- gas-phase reaction InCl2(StBu) → InCl2 + StBu: PBE0-D3(BJ) d_reactant(In-S), leaving ligand 2.347 Å, Wiberg-Mayer bond order to the leaving group (total) 1.08, relaxed force constant of the cleaved bond, before cleavage 202 N/m, net Bader charge on the leaving group in the reactant -0.31 e, electronic dissociation energy with fragments kept at their geometries in the reactant 287 kJ/mol